Simulation summary

Within DFT (PBEsol), Co in P63/mmc (under uniaxial strain perpendicular to (10-10), in-plane lattice parameters fixed) is found to have an energy relative to the unstrained structure at 1.2% tensile strain of 1.9 meV/atom, an energy relative to the unstrained structure at 3% tensile strain of 11.3 meV/atom, an energy relative to the unstrained structure at 6% tensile strain of 41.7 meV/atom, an energy relative to the unstrained structure at 9% tensile strain of 86.6 meV/atom and an energy relative to the unstrained structure at 12% tensile strain of 142.4 meV/atom. Within DFT (r2SCAN), NZr in Fm-3m (under (110)[001] shear, all other stress components relaxed) is found to have an E_strain at shear strain γ = 21% of 227.0 meV/atom, an E_strain at shear strain γ = 24.5% of 313.5 meV/atom, an E_strain at shear strain γ = 28% of 414.8 meV/atom and an E_strain at shear strain γ = 31.5% of 530.1 meV/atom. ZrS2 in P-3m1 (1T polytype, in shear on (0001) along [-1100], other stresses relaxed) was studied in r2SCAN+rVV10 (remark: the indices depend on the axes' setting, which may be turned 180° about c from the usual one), where its E_strain at shear strain γ = 1.4% equals 0.1 meV/atom, its E_strain at shear strain γ = 3.5% equals 0.9 meV/atom, its E_strain at shear strain γ = 7% equals 3.6 meV/atom, its E_strain at shear strain γ = 10.5% equals 7.5 meV/atom, its E_strain at shear strain γ = 12.2% equals 9.7 meV/atom and its E_strain at shear strain γ = 14% equals 11.9 meV/atom. CdS in P63mc (wurtzite-type, stretched along [0001] with transverse and shear stresses relaxed to zero) was studied in DFT (r2SCAN), where its energy relative to the unstrained structure at 15% tensile strain equals 119.9 meV/atom, its energy relative to the unstrained structure at 16.9% tensile strain equals 148.9 meV/atom, its energy relative to the unstrained structure at 17.5% tensile strain equals 158.9 meV/atom, its energy relative to the unstrained structure at 18.1% tensile strain equals 168.6 meV/atom, its energy relative to the unstrained structure at 18.8% tensile strain equals 178.4 meV/atom and its energy relative to the unstrained structure at 20% tensile strain equals 196.6 meV/atom. Within DFT (r2SCAN), Ni3Sn4 in C2/m (Ni3Sn4-type structure, axes b < c < a, β = 105°, in shear on (100) along [010], other stresses relaxed) is found to have an E_strain at shear strain γ = 1.4% of 0.6 meV/atom, an E_strain at shear strain γ = 3.5% of 3.7 meV/atom, an E_strain at shear strain γ = 7% of 14.6 meV/atom, an E_strain at shear strain γ = 10.5% of 32.4 meV/atom, an E_strain at shear strain γ = 14% of 56.3 meV/atom and an E_strain at shear strain γ = 17.5% of 85.3 meV/atom. P in Cmce (A17 type, a < c < b, [010] tensile loading with all other stress components relaxed) was studied in r2SCAN+rVV10 (remark: past the first instability in r2SCAN+rVV10), where its energy relative to the unstrained structure at 7.5% tensile strain equals 11.3 meV/atom, its energy relative to the unstrained structure at 10% tensile strain equals 17.7 meV/atom, its energy relative to the unstrained structure at 12.5% tensile strain equals 24.3 meV/atom and its energy relative to the unstrained structure at 15% tensile strain equals 30.8 meV/atom. Within DFT (r2SCAN), CdSe in F-43m (under (111)[11-2] shear, all other stress components relaxed) is found to have an E_strain at shear strain γ = 21% of 32.6 meV/atom, an E_strain at shear strain γ = 24.5% of 42.3 meV/atom, an E_strain at shear strain γ = 28% of 52.7 meV/atom, an E_strain at shear strain γ = 31.5% of 63.8 meV/atom, an E_strain at shear strain γ = 35% of 75.5 meV/atom and an E_strain at shear strain γ = 38.5% of 87.5 meV/atom. Within DFT (r2SCAN), an ordered alloy with Te substituting for 1 of 16 Cu atoms in Cu in Fm-3m (Cu15Te (neutral, Im-3m), loaded in tension along [110] with the transverse and shear stresses relaxed) is found to have an energy relative to the unstrained structure at 1% tensile strain of 0.4 meV/atom, an energy relative to the unstrained structure at 2.5% tensile strain of 2.4 meV/atom, an energy relative to the unstrained structure at 5% tensile strain of 7.8 meV/atom, an energy relative to the unstrained structure at 6.2% tensile strain of 11.0 meV/atom, an energy relative to the unstrained structure at 7.5% tensile strain of 14.3 meV/atom and an energy relative to the unstrained structure at 8.8% tensile strain of 17.5 meV/atom. GaN in F-43m (under uniaxial tension along [110], all other stress components relaxed) was studied in DFT (r2SCAN), where its energy relative to the unstrained structure at 15% tensile strain equals 172.8 meV/atom, its energy relative to the unstrained structure at 17.5% tensile strain equals 222.1 meV/atom, its energy relative to the unstrained structure at 20% tensile strain equals 273.3 meV/atom, its energy relative to the unstrained structure at 22.5% tensile strain equals 325.8 meV/atom, its energy relative to the unstrained structure at 25% tensile strain equals 378.4 meV/atom and its energy relative to the unstrained structure at 27.5% tensile strain equals 430.4 meV/atom. Within DFT (r2SCAN), an ordered alloy with Zn substituting for 1 of 16 W atoms in W in Im-3m (W15Zn cell in Pm-3m, no net charge, uniaxial-stress tension in [100], other stress components zero) is found to have an energy relative to the unstrained structure at 15% tensile strain of 255.3 meV/atom, an energy relative to the unstrained structure at 16.2% tensile strain of 283.6 meV/atom and an energy relative to the unstrained structure at 17.5% tensile strain of 311.0 meV/atom. AlAs in F-43m (under (110)[1-10] shear, all other stress components relaxed) was studied in DFT (r2SCAN), where its E_strain at shear strain γ = 42% equals 322.8 meV/atom, its E_strain at shear strain γ = 45.5% equals 370.8 meV/atom, its E_strain at shear strain γ = 49% equals 420.2 meV/atom and its E_strain at shear strain γ = 52.5% equals 471.7 meV/atom. Within DFT (r2SCAN), an ordered alloy with Pb substituting for 1 of 16 Ge atoms in Ge in Fd-3m (charge-neutral Ge15Pb cell with F-43m symmetry, sheared on the (111) plane in the [11-2] direction, remaining stresses relaxed to zero) is found to have an E_strain at shear strain γ = 21% of 100.6 meV/atom, an E_strain at shear strain γ = 24.5% of 127.5 meV/atom, an E_strain at shear strain γ = 28% of 154.8 meV/atom, an E_strain at shear strain γ = 31.5% of 182.1 meV/atom, an E_strain at shear strain γ = 35% of 209.6 meV/atom and an E_strain at shear strain γ = 38.5% of 235.8 meV/atom. An ordered alloy with Se substituting for 1 of 16 Si atoms in Si in Fd-3m (charge-neutral Si15Se cell with R3m symmetry, sheared on the (111) plane in the [11-2] direction, remaining stresses relaxed to zero) was studied in DFT (r2SCAN) (remark: the structure may change to another form before the highest stress; the cell distorts with no load, and only one orientation of that was followed; a metastable form, as the cell has a lower one with no load), where its E_strain at shear strain γ = 33.2% equals 182.1 meV/atom, its E_strain at shear strain γ = 36.8% equals 215.2 meV/atom, its E_strain at shear strain γ = 37.6% equals 222.6 meV/atom, its E_strain at shear strain γ = 38.5% equals 229.9 meV/atom, its E_strain at shear strain γ = 39.4% equals 237.5 meV/atom and its E_strain at shear strain γ = 40.2% equals 244.9 meV/atom. Within DFT (r2SCAN), TiAl in P4/mmm (L10 structure, in shear on (001) along [110], other stresses relaxed) (remark: run without spin, though a magnetic state lies lower at the highest stress; past the first instability in r2SCAN) is found to have an E_strain at shear strain γ = 21% of 230.5 meV/atom, an E_strain at shear strain γ = 24.5% of 293.8 meV/atom and an E_strain at shear strain γ = 28% of 355.6 meV/atom. Al2Pt in Fm-3m (fluorite structure, (110)[1-10] shear, other stress components relaxed) was studied in DFT (r2SCAN) (remark: past the peak, where the crystal may have given way; past the first instability in r2SCAN), where its E_strain at shear strain γ = 43.8% equals 542.4 meV/atom. GaSb in F-43m ((111) biaxial tension, equal in-plane strains, zero out-of-plane normal stress) was studied in DFT (r2SCAN), where its strain energy at 24% biaxial strain equals 669.7 meV/atom and its strain energy at 26% biaxial strain equals 744.2 meV/atom.